DD-r2SCAN run on 4H-SiC, scandium–silicon complex (Sc_{Si}–Si_{C}), most stable geometry for each charge state (remark: not checked against measurements) finished: minimum eigenvalue of the elastic dipole tensor P(q = +3), electron chemical potential at the VBM (positive for a defect that expands the host) = 3.7 eV, intermediate principal value of the force dipole tensor (elastic dipole, positive for dilation of the crystal) in the +3 charge state, EF at the valence band top = 18.9 eV, maximum principal elastic dipole, charge +3, EF − E_VBM = 0 (positive for expansion) = 25.0 eV